Simulation summary

CrOCl, free-standing 2D crystal, biaxial in-plane strain ε = +1.6%
functional: PET-OMat-S (machine-learned potential)
ΔE vs. the undeformed cell: 5.537 meV/atom
mean in-plane 2D stress (positive = tensile): 2.510 N/m

t-Te, +1% uniaxial strain parallel to [11̄00]
functional: PBE+D3(BJ)
ΔE vs. the undeformed cell: 0.344 meV/atom
uniaxial normal stress (compression negative): 0.314 GPa

PdCs₂I₆ [I4/mmm, No. 139], +1% (001) biaxial strain
functional: DFT (PBEsol)
ΔE vs. the undeformed cell: 0.760 meV/atom
direction-averaged in-plane stress σip (positive for tension): 0.318 GPa

alpha-cristobalite SiO₂, -1% uniaxial strain parallel to [110]
functional: non-SCC DFTB (tight binding)
ΔE vs. the undeformed cell: 0.259 meV/atom
uniaxial normal stress (compression negative): -0.608 GPa

GeSb2Te4, sheet, -1% uniaxial strain along a shortest lattice vector
functional: PET-MAD-S 1.6 (machine-learned potential)
ΔE vs. the undeformed cell: 0.472 meV/atom
σ2D (uniaxial, tensile positive): -0.683 N/m

AlGaPSb [R3m, No. 160], -3% (101̄0) biaxial strain
functional: DFT (PBEsol)
ΔE vs. the undeformed cell: 19.37 meV/atom
direction-averaged in-plane stress σip (positive for tension): -4.343 GPa

VMn₂BiO₇ [Cm, No. 8], -1% (001) biaxial strain
functional: MACE-MPA-0 (machine-learned potential)
ΔE vs. the undeformed cell: 1.523 meV/atom
direction-averaged in-plane stress σip (positive for tension): -1.926 GPa

Ni₂Co₃Si₁₀ [Immm, No. 71], ε_biax = -3% in the (100) plane, all other strains zero
functional: SevenNet-l3i5 (machine-learned potential)
ΔE vs. the undeformed cell: 31.54 meV/atom
direction-averaged in-plane stress σip (positive for tension): -14.27 GPa

MoWN₂ [Imm2, No. 44], under uniaxial strain of +1% in the [100] direction, other dimensions fixed
functional: r2SCAN meta-GGA
ΔE vs. the undeformed cell: 1.829 meV/atom
uniaxial normal stress (compression negative): 5.776 GPa

SnSi₃CGe₃ [Cm, No. 8], +1% uniaxial strain parallel to [100]
functional: GFN1-xTB (tight binding)
ΔE vs. the undeformed cell: 0.694 meV/atom
uniaxial normal stress (compression negative): 1.103 GPa

SnTiS₄ [Imma, No. 74], +0.5% uniaxial strain parallel to [001]
functional: DFT (PBE)
ΔE vs. the undeformed cell: 0.052 meV/atom
uniaxial normal stress (compression negative): 0.214 GPa

Ca₂BaF₆ [P3̄m1, No. 164], -0.8% (0001) biaxial strain
functional: DFT (PBEsol)
ΔE vs. the undeformed cell: 0.961 meV/atom
direction-averaged in-plane stress σip (positive for tension): -0.907 GPa